Calculated properties

| Formula | Symmetry | Theory | Remark | Maximum zone-center phonon frequency (no LO-TO splitting) [1/cm] |
|---|---|---|---|---|
| La4O24Te3Ti5 | P1 | r2SCANh | without LO-TO splitting | 799 |